Simulation summary

At the r2SCAN+rVV10 level, the band of the antisymmetric C-H stretch of CH3 bonded to N (the lower in wavenumber of 2 such; 7 modes per cell) at the reacting site after the step O-H* + Mo(NMe2)4 → O-Mo(NMe2)3* + HNMe2 on hydroxylated α-cristobalite SiO2(101) (single silanols, 4.9 OH/nm²) (1.6 nm² per periodic cell) (remark: the product may have lower forms) shows a mean length of the stretching bonds of 1.099 Å and a Cartesian force constant between the bond's two atoms (along the bond) of 28.3 eV/Å².